Simulation summary

1. Nb₈Au(100) surface (I4/mmm), film thickness 14.5 Å: r²SCAN work function Φ 3.8 eV
2. La₂Ni₂Zn(100) surface (Immm), film thickness 4.3 Å: r²SCAN work function Φ 2.8 eV
3. CrAl₁₂, (001)-oriented film, ca. 8 Å thick, outermost aluminum exchanged for gallium: rMS-RPBEl work function Φ 4.1 eV
4. In3Se2S2 (C2/m), (001) surface, 19.9 Å film: MS-B86bl work function Φ 4.5 eV
5. BaPdGe(110) surface (P2₁3), film thickness 14.3 Å: HISS work function Φ 2.3 eV
6. Fe2C, (010) film, about 10 Å thick, with Ni for the outermost Fe: r²SCAN (remark: doubtful) work function Φ 5.1 eV
7. TaW₆(001) surface (I4/mmm), film thickness 11.1 Å: r²SCAN work function Φ 4.1 eV
8. Au₂Cu₂Sn(100) surface (P4/mbm), film thickness 3.5 Å: r²SCAN (remark: doubtful) work function Φ 4.4 eV
9. TiMo (Pmmn), (100) surface, 6.6 Å film: r²SCAN work function Φ 4.6 eV
10. Au₃Cu₂In(010) surface (Cmmm), film thickness 19.4 Å: PBEsol work function Φ 4.7 eV
11. ordered Ba₀.₅Sr₀.₅Au₂, (100)-oriented film, approximately 7 Å in thickness, {11-20}-oriented in the parent hexagonal frame, copper in place of the outermost gold: r²SCAN work function Φ 2.9 eV
12. CaRhNiSi₂(100) surface (I4̄m2), film thickness 4.0 Å: r2SCAN+rVV10 work function Φ 4.1 eV